Simulation summary

Compound, Symmetry, Theory, Remark, me* [m_0]
NO₂SrTa, "I4cm, no. 108", MGGAC, -, 0.56
As₂AuK₄Rb, "R-3m, no. 166", vdW-DF-cx, -, 0.21
La2Al2O2Se3S, Pmc21, r2SCAN+D3(BJ), -, 0.75
Na2CaSbH, P4/mmm, vdW-DF2, -, 0.37
Br₆CdGeLi₂, "R3, no. 146", LDA, -, 1.01
SSe₂Sr₃, "P-3m1, no. 164", r2SCAN, -, 0.40
ordered PbS₀.₆Te₀.₄, "C2/m, no. 12", optB88-vdW, doubtful, 0.15
CsLi₂RbSe₂, "P4mm, no. 99", r2SCAN, -, 0.29
Cd₂PbTe₃, "Imm2, no. 44", N12, -, 0.27
Cd₃SeTe₅Zn₃, "Cm, no. 8", rVV10, -, 0.37
Br₆Ca₂Pb, "C2/m, no. 12", rVV10, -, 0.77
BiCl₆K₂Li, "R3, no. 146", PBEsol, doubtful, 0.98
Hg₃Pb₂Te₅, "I-4m2, no. 119", r2SCAN, -, 0.39
BiCa₂LaO₆, "C2/m, no. 12", r2SCAN+D3(BJ)-ATM, -, 0.58
CdGeO₆Te, "P312, no. 149", LAK, -, 0.28
Ba2YAgO4, P4/mmm, vdW-DF3-opt1, -, 1.30
Ca₂H₅Ir, "I4mm, no. 107", SOGGA, -, 0.60
ordered ZnTe₀.₇₅Se₀.₂₅, "Amm2, no. 38", r2SCAN, -, 0.15
InO₁₂Sc₇, "Pm, no. 6", PBEsol, -, 1.20
AlGa₄P₃Sb₂, "R3m, no. 160", HISS, -, 0.21
K5AgO2Po, P4/mmm, PBEsol, -, 0.44
ClF₃N₄Th₄, "Cm, no. 8", r2SCAN, doubtful, 0.73
Ag₄Br₅Fr, "Immm, no. 71", mBEEF, -, 0.32
LiO₂Y, "P6₃/mmc, no. 194", PBEsol, -, 0.49
NaLiSrSiO4, I-4, MS2, -, 0.45
GaHg₂NaS₄, "I-42m, no. 121", HSE06, -, 0.16
HfO₈SiSn₂, "Imm2, no. 44", PBEsol, -, 0.29
Cs₄F₃I, "Pm-3m, no. 221", LDA, -, 0.42
ordered Cs₀.₇₅K₀.₂₅Au, "Pm-3m, no. 221", PBEsol, -, 0.35
Mg5SSe3Te, R3m, LDA, -, 0.18
ordered Sr₀.₇₅Ba₀.₂₅S, "Pm-3m, no. 221", mBEEF, -, 0.46
LiLuNiSn, "F-43m, no. 216", LDA, -, 0.72